Task: estimate the PBE+D3 result for Si_Ga in InGa2As2Sb (No. 8) (1 in every 10, with -1% equibiaxial strain parallel to (001) in the ordered crystal's frame) (remark: doubtful: it includes the strain energy of another functional's geometry).
Answer: substitution energy 0.95 eV

Task: estimate the r2SCAN+D3(BJ) result for Al_Sn (site 1 of 2) in ordered Sn0.25Ge0.75 (No. 31) (1 of 8 replaced).
Answer: substitution energy -0.06 eV